Within DFT-r2SCAN, Ca1 Co1 O3 (Fdd2, #43) is found to have a formation energy from the elements of -1.83 eV atom⁻¹.